Calculations on Co1 Ni1 Te4 (P-3m1, No. 164) with DFT (LDA) yield a density of electronic states g(E) within roughly 0.2 eV on either side of the Fermi level of 0.492 states/eV per atom.

With rev-vdW-DF2, we obtain for a 2D sheet of Ga2 Se2 Te1 (R-3m, No. 166) (N = 3 layers) a density of electronic states g(E) within roughly 0.2 eV on either side of the Fermi level of 0.291 states/eV per atom.

With vdW-DF, we obtain for Mo1 N2 Ta1(10-10) surface (P-3m1, No. 164) (thickness t = 7.5 Å) a density of electronic states g(E) within roughly 0.2 eV on either side of the Fermi level of 0.453 states/eV per atom.

Calculations on a film, in (100) orientation, of Ag1 In1 (thickness ≈ 7 Å, indices referred to the ordered cell, Bi substituted for the outermost In) with WC (remark: doubtful) yield a density of electronic states g(E) within roughly 0.2 eV on either side of the Fermi level of 0.391 states/eV per atom.

With DFT (PBE), we obtain for Au1 Cu1 Sn2 (P-3m1, No. 164) a density of electronic states g(E) within roughly 0.2 eV on either side of the Fermi level of 0.343 states/eV per atom and a mean Fermi velocity ⟨v_F⟩ of 11.22 10⁵ m/s.

Calculations on Cu1 In1 Ni1 (P3m1, No. 156) with DFT (PBE) yield a density of electronic states g(E) within roughly 0.2 eV on either side of the Fermi level of 0.497 states/eV per atom.

With WC, we obtain for Cd2 Se1 Te1 (P4/nmm, No. 129) a density of electronic states g(E) within roughly 0.2 eV on either side of the Fermi level of 0.347 states/eV per atom.

Calculations on alpha-Ti(0001) surface (thickness t = 13.7 Å) with DFT (PBEsol) yield a density of electronic states g(E) within roughly 0.2 eV on either side of the Fermi level of 1.476 states/eV per atom.

Calculations on a film, in (111) orientation, of Ga3 Lu1 (roughly 10 Å in thickness, outermost Ga sites occupied by Tl) with PBE+D3(BJ) yield a density of electronic states g(E) within roughly 0.2 eV on either side of the Fermi level of 0.461 states/eV per atom.

With DFT (r2SCAN), we obtain for the (100) surface of TlInBi2 (Pmma) (9.7 Å film) (remark: doubtful) a density of electronic states g(E) within roughly 0.2 eV on either side of the Fermi level of 0.368 states/eV per atom.

With DFT (LDA), we obtain for S1 Se1 Ta1 (P63mc, No. 186) a density of electronic states g(E) within roughly 0.2 eV on either side of the Fermi level of 0.763 states/eV per atom.

With DFT (PBEsol), we obtain for the (100) surface of Fe4Co (C2/m) (10.4 Å film) (remark: doubtful) a density of electronic states g(E) within roughly 0.2 eV on either side of the Fermi level of 1.862 states/eV per atom.

With DFT (LDA), we obtain for a film, in (001) orientation, of Lu1 S1 (roughly 11 Å in thickness, outermost Lu sites occupied by Zr) a density of electronic states g(E) within roughly 0.2 eV on either side of the Fermi level of 0.540 states/eV per atom.

With DFT (r2SCAN), we obtain for Li1 O2 Ti1(100) surface (I41/amd, No. 141) (thickness t = 8.1 Å) a density of electronic states g(E) within roughly 0.2 eV on either side of the Fermi level of 0.247 states/eV per atom.

Calculations on a 2D sheet of Br3 Ti1 (R-3, No. 148) (1 ML) with PBE+D3(BJ) yield a density of electronic states g(E) within roughly 0.2 eV on either side of the Fermi level of 0.753 states/eV per atom, a spin polarization ratio near the Fermi energy of 100 % and a max. atomic spin moment m_s of 0.853 μB.

Calculations on the (110) surface of VNbO4 (I41md) (7.0 Å film) with WC yield a density of electronic states g(E) within roughly 0.2 eV on either side of the Fermi level of 0.456 states/eV per atom, a spin polarization ratio near the Fermi energy of 98.89 % and a max. atomic spin moment m_s of 1.749 μB.

Calculations on h-TiAl2(100) surface (thickness t = 7.8 Å) with DFT (PBEsol) yield a density of electronic states g(E) within roughly 0.2 eV on either side of the Fermi level of 0.758 states/eV per atom.

With PW91, we obtain for the (11-20) surface of WC-type MoN (P-6m2) (4.3 Å film) a density of electronic states g(E) within roughly 0.2 eV on either side of the Fermi level of 0.744 states/eV per atom.

With DFT (LDA), we obtain for C1 N1 Ti2(11-20) surface (R-3m, No. 166) (thickness t = 7.5 Å) a density of electronic states g(E) within roughly 0.2 eV on either side of the Fermi level of 0.341 states/eV per atom.

With DFT (PBEsol), we obtain for O4 Ti1 W1(100) surface (I-4m2, No. 119) (thickness t = 7.7 Å) (remark: doubtful) a density of electronic states g(E) within roughly 0.2 eV on either side of the Fermi level of 0.129 states/eV per atom.

With DFT (PBEsol), we obtain for Cr1 Mn2 Se3 (Immm, No. 71) a density of electronic states g(E) within roughly 0.2 eV on either side of the Fermi level of 0.484 states/eV per atom, a spin polarization ratio near the Fermi energy of -2.77 % and a max. atomic spin moment m_s of 4.037 μB.

Calculations on C1 Ge1 Si1 Sn1 (R3m, No. 160) with WC yield a density of electronic states g(E) within roughly 0.2 eV on either side of the Fermi level of 0.039 states/eV per atom.

With PW91, we obtain for Ta1 W1 (Cmmm, No. 65) a density of electronic states g(E) within roughly 0.2 eV on either side of the Fermi level of 0.750 states/eV per atom and a mean Fermi velocity ⟨v_F⟩ of 6.388 10⁵ m/s.

Calculations on N1 Ti1(110) surface (thickness t = 17.8 Å) with DFT (PBEsol) yield a density of electronic states g(E) within roughly 0.2 eV on either side of the Fermi level of 0.420 states/eV per atom.

Calculations on Ni1 Pd1 Si2(110) surface (Pmm2, No. 25) (thickness t = 6.8 Å) with DFT (PBEsol) yield a density of electronic states g(E) within roughly 0.2 eV on either side of the Fermi level of 0.327 states/eV per atom.

Calculations on C1 Mo1 N1 Ta1 (P3m1, No. 156) with DFT (r2SCAN) yield a density of electronic states g(E) within roughly 0.2 eV on either side of the Fermi level of 0.256 states/eV per atom and a mean Fermi velocity ⟨v_F⟩ of 3.749 10⁵ m/s.

Calculations on As1 Mn1 Sb1 Ti1 (P3m1, No. 156) with DFT (PBE) yield a density of electronic states g(E) within roughly 0.2 eV on either side of the Fermi level of 0.689 states/eV per atom, a mean Fermi velocity ⟨v_F⟩ of 3.116 10⁵ m/s, a spin polarization ratio near the Fermi energy of 9.45 % and a max. atomic spin moment m_s of 3.045 μB.

With DFT (PBE), we obtain for L10 MnGa(110) surface (thickness t = 11.3 Å) a density of electronic states g(E) within roughly 0.2 eV on either side of the Fermi level of 0.654 states/eV per atom, a spin polarization ratio near the Fermi energy of -0.62 % and a max. atomic spin moment m_s of 3.038 μB.

Calculations on Bi4 Ga1 In3 (I-42m, No. 121) with DFT (PBEsol) yield a density of electronic states g(E) within roughly 0.2 eV on either side of the Fermi level of 0.275 states/eV per atom.

With DFT (PBEsol), we obtain for Al1 Au2 Sn1 (P-6m2, No. 187) a density of electronic states g(E) within roughly 0.2 eV on either side of the Fermi level of 0.284 states/eV per atom and a mean Fermi velocity ⟨v_F⟩ of 10.78 10⁵ m/s.

Calculations on Al1 Ti1(11-20) surface (P-6m2, No. 187) (thickness t = 5.8 Å) with DFT (LDA) yield a density of electronic states g(E) within roughly 0.2 eV on either side of the Fermi level of 0.775 states/eV per atom.

Calculations on O4 Sn1 V1(100) surface (Cmmm, No. 65) (thickness t = 9.7 Å) with PW91 (remark: doubtful) yield a density of electronic states g(E) within roughly 0.2 eV on either side of the Fermi level of 0.133 states/eV per atom and a spin polarization ratio near the Fermi energy of 100 %.